Computed values

Crystal & Symmetry & System & Method & Remark & Result \\
\hline
Zr3IrCoNiAl3 & P3 & neutral Ir-on-Zr antisite, 27-atom cell & DFT (PBEsol) & - & near-Fermi-level density of states (DOS, window half-width ≈ 0.4 eV) 0.594 states/eV per atom \\
ordered Zr0.5Ti0.5Te2 & P2/m, no. 10 & - & r2SCAN-L & - & near-Fermi-level density of states (DOS, window half-width ≈ 0.4 eV) 0.432 states/eV per atom \\
Fe2PtPdNi4 & P4/mmm & neutral Pt vacancy, 32-atom cell & DFT (r2SCAN) & - & average outward movement of the atoms coordinating the defect site -0.058 angstrom; largest displacement of a host atom 0.098 angstrom \\
indium(III) telluride (In2Te3) & R-3c, no. 167 & - & OFR2 & doubtful & near-Fermi-level density of states (DOS, window half-width ≈ 0.4 eV) 0.320 states/eV per atom \\
V3Te2 & I4/mmm, no. 139 & neutral Te monovacancy (v_Te), 25-atom supercell, Te-rich conditions & rVV10 & - & E_form 0.98 eV \\
Cr5BSi3 & P63/mcm & Al substituting for Si, 1 in 12 & DFT (PBEsol) & doubtful & net μ_spin per cell 8.82 Bohr magnetons \\
NiV2Se4 & C2/m & (010) surface, 6.7 Å film & DFT (LDA) & - & work function φ 5.13 eV \\
SrVCoP2 & I-4m2 & (100) surface, 3.8 Å film & PBEsol+DMFT & - & computed energy gap 0.00 eV \\